crystal, functional, remark, result, measured
Al0.625Ga0.375N/AlN on AlN(10−10), HSE06 + spin-orbit coupling, this method failed a lab check: barrier for holes, valence band offset E_v(Al0.625Ga0.375N) − E_v(AlN) 0.378 eV, -
Al0.1875Ga0.8125N/Al0.8125Ga0.1875N heterojunction grown on Al0.8125Ga0.1875N(0001), HSE06 + spin-orbit coupling, this method failed a lab check: barrier for holes, valence band offset E_v(Al0.1875Ga0.8125N) − E_v(Al0.8125Ga0.1875N) 0.568 eV, -
sodium antimonate/PbTi0.25Ge0.75O3 heterojunction grown on SrTiO3(001), a dielectric-dependent hybrid + spin-orbit coupling, -, valence band offset E_v(NaSbO3) − E_v(PbTi0.25Ge0.75O3) -1.76 eV; calculated band gap of NaSbO3 3.31 eV; calculated band gap of PbTi0.25Ge0.75O3 2.62 eV, -
AlAs0.25Sb0.75/Zn0.625Cd0.375Te heterojunction grown on GaSb(110), HSE06 + spin-orbit coupling, -, valence band offset E_v(AlAs0.25Sb0.75) − E_v(Zn0.625Cd0.375Te) 0.199 eV; calculated band gap of AlAs0.25Sb0.75 1.46 eV; calculated band gap of Zn0.625Cd0.375Te 1.63 eV, -
gallium arsenide/germanium heterojunction grown on In0.25Ga0.75As(110), HSE06 + spin-orbit coupling, -, valence band offset E_v(GaAs) − E_v(Ge) -0.576 eV; calculated band gap of GaAs 0.948 eV; calculated band gap of Ge 0.340 eV, "the interface of Ge with GaAs: valence band offset = 0.49 eV (Ge's edge is the higher, 300 K)"
PbSnO3/SrSnO3 on Ba0.5Pb0.5Hf0.75Ti0.25O3(001), a dielectric-dependent hybrid + spin-orbit coupling, -, valence band offset E_v(PbSnO3) − E_v(SrSnO3) 1.06 eV; calculated band gap of PbSnO3 3.05 eV; calculated band gap of SrSnO3 4.06 eV, -
β-Ga2O3/β-AlIn0.25Ga0.75O3 on β-Ga2O3(010), a dielectric-dependent hybrid + spin-orbit coupling, this method failed a lab check: barrier for holes, valence band offset E_v(β-Ga2O3) − E_v(β-AlIn0.25Ga0.75O3) 0.0690 eV, -
gallium nitride/In0.125Al0.625Ga0.25N heterojunction grown on GaN(0001), HSE06 + spin-orbit coupling, this method failed a lab check: barrier for holes, valence band offset E_v(GaN) − E_v(In0.125Al0.625Ga0.25N) 0.249 eV, -
yttrium indium oxide/lead hafnate heterojunction grown on BaTiO3(001), a dielectric-dependent hybrid + spin-orbit coupling, -, valence band offset E_v(YInO3) − E_v(PbHfO3) -0.503 eV; calculated band gap of YInO3 4.82 eV; calculated band gap of PbHfO3 3.05 eV, -
ZnS0.5Te0.5/aluminum arsenide heterojunction grown on GaAs0.71P0.29(110), HSE06 + spin-orbit coupling, -, valence band offset E_v(ZnS0.5Te0.5) − E_v(AlAs) -0.0570 eV; calculated band gap of ZnS0.5Te0.5 2.21 eV; calculated band gap of AlAs 1.83 eV, -
β-Al0.75In0.25GaO3/β-Al1.5Ga0.5O3 heterojunction grown on β-AlGaO3(−201), a dielectric-dependent hybrid + spin-orbit coupling, this method failed a lab check: barrier for holes, valence band offset E_v(β-Al0.75In0.25GaO3) − E_v(β-Al1.5Ga0.5O3) 0.512 eV, -